Task: estimate the r2SCAN result for MoRhCoCu [F-43m] (remark: not the ground state).
Answer: magnetization M 0.31 Bohr magnetons per atom

Q: What does AM05 give for LiZrPdAl [P-43m]?
A: The D(E) averaged from about 0.4 eV below to about 0.4 eV above E_F is 0.307 states/eV per atom.

Q: What does CHGNet 0.3.0 (machine-learned potential) give for BaMnFeP2O8 [R3] (remark: not the ground state)?
A: The V/N is 13.1 Å3/atom.

Task: estimate the HISS result for Cr2CdC [Cm] (ferromagnetic alignment) (remark: doubtful: the cell isn't fully relaxed).
Answer: D(E) averaged from about 0.4 eV below to about 0.4 eV above E_F 0.236 states/eV per atom, degree of spin polarisation around E_F -18.12 % and maximum site-projected spin moment 3.138 μB

Q: What does rev-vdW-DF2 give for Mo3TiTe8 [C2/m]?
A: The V/N is 25.9 Å3/atom.

Task: estimate the PBEsol result for ordered CsLaTe0.5Se1.5 [P3m1] (+3% equibiaxial strain in (11-20)) (remark: doubtful).
Answer: average electron effective mass 0.58 mₑ

Q: What does PET-OMat-S (machine-learned potential) give for Cr5Ga2C3 [R-3m]?
A: The compression modulus is 171 GPa.

Task: estimate the r2SCAN result for MgRhF6 [R-3].
Answer: maximum site-projected spin moment 0.729 μB

Task: estimate the HSE06+D3 result for Pt5S8Se2 [P-3m1] (+1% uniaxial strain along [1-100]).
Answer: average transverse strain -0.587 %

Q: What does HSE06 give for ordered PbCd2S0.5Se2.5 [P3m1]?
A: The average electron effective mass is 0.23 mₑ.

Q: What does BEEF-vdW give for epsilon-Cu3Sn [Pmmn]?
A: The D(E) averaged from about 0.2 eV below to about 0.2 eV above E_F is 0.274 states/eV per atom.

Q: What does PET-OMat-S (machine-learned potential) give for CeRuCr [Imma] (remark: not the ground state)?
A: The lowest q = 0 optical phonon frequency ν_opt (minus sign if imaginary) is -91.64 cm⁻¹.

Q: What does HSE06 give for ordered WMo2Al0.5Ga0.5 [P-1] (P-1 ordering)?
A: The theoretical energy gap is 0.00 eV.

Q: What does PBEsol give for TaHg5 [P4/mmm]?
A: The theoretical energy gap is 0.00 eV.

Task: estimate the MACE-MPA-0 (machine-learned potential) result for Co5Ge [Cmmm] (remark: without LO-TO splitting).
Answer: highest phonon wavenumber at q = 0 (without LO–TO splitting) 241 cm⁻¹

Q: What does r2SCAN give for ordered Sn0.125Ge0.875Se0.125Te0.875 [Cm]?
A: The lattice constant a is 15.02 Å, the lattice parameter b is 4.191 Å, the unit-cell parameter c is 14.52 Å, the mass density is 5.883 g/cc, the average nearest-neighbor distance ⟨d_NN⟩ is 2.781 Å and the ∠(a, c) of the conventional cell is 98.92 degrees.

Task: estimate the optB86b-vdW result for TiCo5 [F-43m] (at the lattice parameters of HfCo5) (remark: doubtful).
Answer: magnetization M 1.09 Bohr magnetons per atom

Q: What does HSE06+D3 give for ScSiSe3 [P-31m]?
A: The V/N is 24.9 Å3/atom.

Q: What does PBEsol give for Nb2TiN3 [Immm] (-1.5% equibiaxial strain in (100))?
A: The D(E) averaged from about 0.2 eV below to about 0.2 eV above E_F is 0.436 states/eV per atom, the ΔE vs. the undeformed cell is 8.991 meV per atom and the mean in-plane stress σ_∥ (positive = tensile) is -9.390 GPa.

Q: What does r2SCAN give for ordered CdHf0.5Zr0.5N2 [Imma] (ordering with Imma symmetry, 46% of pairs unlike)?
A: The E − E(P2/m ordering) is 5.118 meV per atom.

Task: estimate the LDA result for HfSi2 [P6222].
Answer: D(E) averaged from about 0.2 eV below to about 0.2 eV above E_F 0.341 states/eV per atom

Task: estimate the r2SCAN+rVV10 result for RuNiCoGa [F-43m].
Answer: magnetization M 0.70 Bohr magnetons per atom

Task: estimate the HSE06 result for a nanosheet of InSiTe3 (under an in-plane biaxial strain of -3%) (remark: doubtful).
Answer: direction-averaged hole mass m_h (harmonic mean) 0.275 mₑ

Q: What does r2SCAN give for Sc2AlB2N5 [R3m] (external pressure of 1.5 GPa)?
A: The lattice constant a is 2.795 Å, the unit-cell parameter c is 49.08 Å, the mass density is 3.129 g/cc, the average nearest-neighbor distance ⟨d_NN⟩ is 1.851 Å and the avg. NN distance at the Al site (3 neighbors) is 1.901 Å.